{"formula": "Na2CuSb", "sg": "Cmcm", "case": "elements: metals", "xc": "r2SCAN+rVV10", "lowest antisite pair formation energy [eV]": 1.24}
{"formula": "Cu3Au-type Ni3Pt", "case": "elements: metals", "xc": "DFT (r2SCAN)", "lowest antisite pair formation energy [eV]": 0.29}